trigonal ordered HfSnS2.5Se1.5 [P3m1, No. 156], neutral hafnium self-interstitial, 48-atom simulation cell, with respect to the elemental phases / DFT-LDA (remark: doubtful: it includes the strain energy of another functional's geometry) / E_form -1.93 eV